First-principles data

Crystal; Space group; System; Theory; Remark; Result
GaAlAs2; Pna21; -; a search for surface states (r2SCAN); may differ on a face or cut of like energy; "calculated energy range of the band gap covered by surface states 0.19 eV; calculated extent of occupied surface states into the band gap 0.00 eV; calculated extension of empty surface states into the gap from the conduction band edge 0.19 eV"
Zr3RuOs2B3; Pmma; (201)-oriented surface; r2SCAN meta-GGA; -; γ_surf 2.99 J m-2
CsLi10MgGeSb3S16; P-1; -; r2SCAN+rVV10; -; mean atomic volume 23.2 Å3/atom
K8Sr8Sn8HCl38F; P1; -; r2SCAN+rVV10; -; magnetization M 0.00 μB per atom
Pd2CuAg; R-3m; -; r2SCAN+rVV10; -; bulk modulus B0 166 GPa
Mn7Ge4; Cm; -; r2SCAN meta-GGA; -; "density 6.75 g cm⁻³; energy relative to the most stable decomposition products 75 meV per atom; atomisation energy per atom 3.58 eV/atom; density of states at the Fermi level 0.48 per eV per atom"
Li3Ag2AuGa4Al2O12; C2/m; -; an optimally tuned hybrid (PBE-based, with a spin-orbit correction); -; calculated Eg,dir − Eg,fund (OT hybrid functional) 0.02 eV
Zr4CoNi3Ge4; P-43m; -; r2SCAN meta-GGA; -; "modulus of elasticity in shear 82 GPa; E 208 GPa"
InAlSiO5; Pnma; -; r2SCAN meta-GGA; -; magnetization M 0.00 μB per atom
SrTa2O6; Pnma; (201) surface, against: InP; HSE06, as a correction to r2SCAN; -; "ionization energy I from DFT-HSE06 7.21 eV; HSE06 electron affinity 2.35 eV"
Y5Rh4; Pnma; (010)-oriented surface; r2SCAN meta-GGA; -; γ_surf 1.15 J m-2
ZrSnO3; P21/c; -; G0W0 from r2SCAN, before the exciton; -; calculated G₀W₀ quasiparticle gap (excitonic effects neglected) 3.51 eV
Ca15Ge8SiO32; P1; neutral v(Ge) defect, germanium-rich environment; r2SCANh; -; energy of formation 0.04 eV
W3TeS5; C2/m; -; HSE06 hybrid DFT; -; "calculated smallest direct band-gap energy Eg,dir 1.00 eV; calculated E_gap with SO coupling 0.82 eV"
Au5Bi2Sb4; P-3m1; -; r2SCAN+D4; -; "density 11.58 g cm⁻³; energy relative to the most stable decomposition products 46 meV per atom; density of states at the Fermi level 0.40 per eV per atom"
AgAu3Sc2In2O8; C2/m; -; r2SCAN meta-GGA; -; magnetization M 0.00 μB per atom
CuAlBr4; Pnma; -; r2SCAN+rVV10; -; "density 4.06 g cm⁻³; energy relative to the most stable decomposition products 14 meV per atom; atomisation energy per atom 3.25 eV/atom"
ZnTiN2; Pna21; Al(Ti) defect; r2SCAN, against HSE06's band edges; -; "donor level below the CBM 3.16 eV; depth of the defect's deepest level from the nearer band edge 0.38 eV; acceptor level above the VBM 0.38 eV"
InAlO3; P63/mmc; temperature: 300, carriers: electrons, doping: 19; r2SCAN's bands with HSE06's correction to the gap (with spin-orbit coupling); -; calculated E_gap with SO coupling 4.06 eV
Ti4W8Au3; I4mm; -; r2SCAN meta-GGA; -; "density 15.46 g cm⁻³; energy relative to the most stable decomposition products 28 meV per atom; atomisation energy per atom 6.38 eV/atom; density of states at the Fermi level 0.51 per eV per atom"
Nb2S; C2/m; -; r2SCAN+D4; -; E_f -0.80 eV/atom
Sc3Ti2B4N3; P63mc; (0001)-oriented surface; r2SCAN meta-GGA; -; γ_surf 3.02 J m-2
Nb5S4; I4/m; -; r2SCAN meta-GGA; -; magnetization M 0.00 μB per atom
Li3Ga2N3; P3m1; -; HSE06 hybrid DFT; -; mean atomic volume 9.9 Å3/atom